Simulation summary

(0001) surface of LaF3, ligand transfer F* + Al(C2H5)3 → C2H5* + AlF(C2H5)2, which hands C2H5 to a top La atom (originally bonded to 9 F), 1.33 nm² supercell
functional: ωB97M-V//r2SCAN+rVV10
remark: r2SCAN+rVV10 missed its lab check on barriers; a higher saddle may lie on the way; a lower path may exist
activation barrier relative to the adsorbed state: 1.61 eV
transition-state energy relative to the separated reactants: -0.10 eV
ETS − E_products(ads): 0.31 eV
effective barrier including desorption, defined as the largest rise from any state to a later state: 2.54 eV

structural model 2 of the Si(001)/SiO2 interface, Si dangling bond (backed by three Si, a model of the Pb1 centre) near the interface, 1.1 Å into the Si from interface 2, total charge 0, reaction: Si• + H2O → Si-OH + H
functional: r2SCAN + transition-state theory with a kT/h prefactor
remark: one path at one site in one model; the released atom ends up bonded, not free; not checked against measurements
log10 kf (kf in s⁻¹, ZPE-corrected) at 125 °C: 5.0
log10 kf (kf in s⁻¹, ZPE-corrected) at 400 °C: 8.5
log10 of the ZPE-corrected reverse rate constant in s⁻¹ at 125 °C: 4.7
log10 of the ZPE-corrected reverse rate constant in s⁻¹ at 400 °C: 8.3

WO2Cl2 + HF → WO(OH)Cl2F (addition, gas phase)
functional: PW6B95-D3(BJ)//ωB97X-D3(BJ)
remark: not checked against measurements
molar reaction enthalpy ΔrH at T = 298 K: -62.5 kJ/mol

polar orthorhombic (Pca21) ZrO2 with Y on 9.38% of the cation sites and V on 9.38% of the cation sites, stress-free, one quasi-random Zr26Y3V3O64 cell, uniform polarization reversal with oxygen crossing the cation planes, through Pbcm
functional: LDA
remark: not checked against measurements; the polar phase is strongly distorted
barrier height for polarization switching: 87.7 meV per formula unit
energy of the switched state relative to the initial state, with the dopant sites unchanged: 11.5 meV per formula unit
switched charge density along c divided by two (Ps): 78.1 μC cm⁻²

one H2 molecule on free-standing monolayer 1H-MoSe2 with a vacancy of one Mo and three of its Se neighbours (cut from the upper face), dissociatively chemisorbed
functional: r2SCAN+rVV10
remark: the defect has reconstructed, with an atom moved to another site; one such state, which may not be the lowest
height of its centre of mass above the sheet's mid-plane: 0.49 Å
lateral distance of the center of mass from the defect center: 1.88 angstrom
Bader charge of the molecule's atoms together: -0.65 e
nearest H–Mo distance (H in the molecule, Mo in the sheet): 1.86 angstrom
H-H distance between the molecule's formerly bonded atoms: 2.322 Å
maximal single-atom displacement in the host sheet: 0.45 angstrom

AlN (aluminum nitride), point defect P_Al, net spin moment: 0 μB for charge +2, 1 μB for charge +1
functional: DD-r2SCAN + one-dimensional multiphonon theory with HSE06 coupling
remark: one charge is never the lowest (negative U); from an extrapolated curve; near or past the s-wave limit, so it only shows fast capture; such values missed their lab check badly, and real capture can be far faster
direct NMP electron capture cross section, 300 K, charge state +2: 1.7e-12 cm²

anatase-phase TiO2 in which 1 Mg and 2 Sb replace Ti atoms in a cell of 16 formula units, space group C2, fully optimized lattice, most stable atomic arrangement found
functional: GGA-PBEsol
remark: not checked against measurements
theoretical band gap Eg: 2.4 eV

bare Al(111), adsorbed product of the step H2 → H* + H* (H2 dissociates at a bond to H), coverage 0.91 per nm²
functional: r2SCAN on r2SCAN+rVV10 geometries
remark: the product may have lower forms
post-adsorption work function φ: 4.25 eV

amorphous In-Zn oxide (In:Zn = 1:1), O atom (bonded to 3 In and 1 Zn at 1.95 to 2.32 Å), defect-free, quenched sample 5
functional: r²SCAN
remark: such values missed their lab check; a learned potential made the glass
¹⁷O quadrupole coupling C_Q (eQV_zz/h): 2.98 MHz
quadrupolar asymmetry parameter ηQ: 0.79

otherwise H-covered 4H-SiC(0001), reaction PH3(g) → PH2* + H* (dissociative adsorption) at two neighbouring top atoms (bare Si and bare Si), 0.98 nm² cell
functional: ωB97M-V//r2SCAN+rVV10
remark: r2SCAN+rVV10 missed its lab check on barriers; a spin crossing wasn't calculated; its electronic state is in doubt
transition-state energy relative to the separated reactants: -1.20 eV

reaction of SiH3N(CH3)2 with CH3SH to form SiH3SCH3 and HN(CH3)2 in the gas phase
functional: CCSD(T)//ωB97X-D3(BJ)
remark: the same calculation in ωB97M-V missed its lab check on activation energies; part of the path wasn't followed, so the barrier may be higher
Δ‡H at 298 K (singlet PES, referenced to separated reactants): 63.2 kJ/mol

polar orthorhombic (Pca21) Hf0.75Zr0.25O2 with Ca on 3.12% of the cation sites and compensating vacancies on 1.56% of the O sites, unstressed, one Hf23Zr8CaO63 SQS, uniform polarization inversion, SA-type oxygen displacement across the cation planes, Pbcm structure on the path
functional: LDA
remark: not checked against measurements
barrier height for polarization switching: 155.7 meV per formula unit
energy of the switched state relative to the initial state, with the dopant sites unchanged: -1.7 meV per formula unit
switched charge density along c divided by two (Ps): 65.9 μC cm⁻²

reaction Ru(hfac)2(CO)2* → Ru(hfac)2(CO)* + CO* on Ru(0001) precovered with 0.6 hfac per nm², 1.59 nm² cell, hfac: hexafluoroacetylacetonate
functional: optB88-vdW//rev-vdW-DF2
remark: the same calculation in rev-vdW-DF2 missed its lab check on clean surfaces' barriers; any barrier to entering the layer is left out
transition-state energy referenced to the vapor-phase reactant: -3.29 eV

polar orthorhombic (Pca21) Hf0.5Zr0.5O2 with Ti on 12.5% of the cation sites, in-plane cell vectors of the polar phase's (001) plane scaled by -2% biaxial strain, own orientation of lowest energy, one special quasi-random Hf14Zr14Ti4O64 cell
functional: GGA-PBEsol
remark: not checked against measurements
short lattice constant of the pseudocubic cell: 4.892 angstrom
intermediate axis length of the pseudocubic unit cell: 5.121 angstrom
largest pseudocubic lattice parameter: 5.243 angstrom

cubic diamond (C), Be_C-H_i, charge 0, spin 1/2, about Cs symmetry, nucleus: H with 1 C at 1.10 Å and 1 Be at 1.25 Å, part of the defect, 1.65 Å from the atom with the most spin
functional: HSE
remark: probably depends on the cell's size
A_iso(¹H): -26.9 MHz
¹H anisotropic hyperfine constant b (A∥ = a + 2b): 15.9 MHz
atomic spin population (Voronoi partitioning): 0.028 electrons
s-orbital spin population in the atom's PAW sphere: -0.006 electrons
site-projected net spin of p character (PAW sphere): 0.008 electrons

HF-mediated Si–N bond cleavage in the Si(NH2)2(OH)-NHSiH3 cluster model of SiN_x in water, plus 2 explicit H2O, etchant conc. 1 M, proceeding associatively on a path other than the lowest found
functional: PBE0-D3(BJ)/SMD//B3LYP-D4
remark: this method missed its lab check; ωB97M-V's Si-N barriers are far below those from measured etch rates
activation free energy at 25 °C (largest rise from the reactants or any earlier minimum): 70.3 kJ/mol

NiSi in Pnma, randomly placed W atoms on Ni sites, 6.2 per 100 lattice sites, or 12% of the Ni sites
functional: GGA-PBEsol
remark: a cell changed shape, which a film might not allow
root-mean-square displacement of atoms from their ideal lattice positions: 0.15 angstrom
maximum principal strain relative to the perfect crystal at equal volume, in any cell, ±2 percentage points: 5.2 %

hydroxylated monoclinic HfO2(-111), with 2.3 terminal OH and 2.3 bridging OH per nm², reaction O-InMe2* + H2O → O-InMe(OH)* + CH4 (co-reactant's ligand exchange; following O-H* + InMe3 → O-InMe2* + CH4; the grafted In is bonded to one O and one OH of the surface), cell area 1.31 nm²
functional: r2SCAN+rVV10
length of the newly formed In–O bond in the product: 2.13 angstrom

β-ZrF4(100) with one added ZrF4 unit, ligand transfer F* + AlCl(CH3)2 → CH3* + AlFCl(CH3), which hands CH3 to the added Zr atom (originally bonded to 6 F), 1.54 nm² cell
functional: r2SCAN+rVV10
r(C-Zr) at the TS, bond formed: 2.33 angstrom
r(Al-F) at the TS, bond formed: 2.14 angstrom
aluminum-carbon distance in the transition-state geometry, for the bond that breaks: 2.34 angstrom
lower bound on the imaginary frequency of the transition state: 65 1/cm

rhombohedral BaTiO3 in R3m, Pt on Ba's site
functional: HSE
remark: spin-orbit coupling matters here, and is left out; less sure for a partly filled d or f shell; the host's gap is unsure
ε(+/2+) − Ev: 1.42 eV
Ec − ε(+/2+): 2.74 eV
ε(0/+) − Ev: 1.70 eV
donor ionization energy (0/+): 2.46 eV

a-InGaZnO4 obtained at a quenching rate of 270 K ps⁻¹, O atom (neighbours Ga at 1.83 Å (which has 4 O), Ga at 1.84 Å (4 O), In at 2.17 Å (5 O)), melt-quench model no. 6, without defects, 1 eV smearing, energy calibration from the experimental ZnO peak position
functional: r2SCAN with a full core hole
remark: not checked against measurements; a learned potential made the glass
peak absorption cross section at the oxygen K edge (1st peak out of 2): 0.98 Mb
peak absorption cross section at the oxygen K edge (2nd peak out of 2): 1.06 Mb

reaction hfac* → CF2C(O)CHC(CF3)O* + F* on Al/Cu-terminated θ-CuAl2(101), hfac: hexafluoroacetylacetonate
functional: RPBE//rev-vdW-DF2
remark: the surface itself rearranges
activation barrier relative to the adsorbed reactant: 0.27 eV

gaseous Ni(SiHCl2)(tmeda)Cl, tmeda: tetramethylethylenediamine
functional: ωB97M-V//ωB97X-D3(BJ)
ground-state spin multiplicity: 1

amorphous In-Zn oxide (In:Zn = 1:3), O atom (bonded to 1 In and 3 Zn; 3.36 Å from the defect) at interstitial H (charge +1; as a hydroxyl; nearest metals Zn at 2.4 Å, Zn at 2.4 Å, Zn at 2.6 Å, In at 2.6 Å and In at 2.9 Å)
functional: HSE06 on r2SCAN geometries
remark: such values missed their lab check; a learned potential made the glass
¹⁷O quadrupole coupling C_Q (eQV_zz/h): -1.59 MHz